Calculated properties

## H interstitial near the interface between Al$_2$O$_3$ and In-terminated InP(001), 9.1 Å into the InP from interface 1, the upper cation-terminated (001) face of InP against Al2O3, bonded to 1 P at charge +1, bonded to 1 In at charge -1
HISS results
remark: one site in one model; its depth differs with its charge; the same calculation in HSE06 missed its lab check
energy of the +1/-1 transition level relative to the valence-band edge of InP: 1.50 eV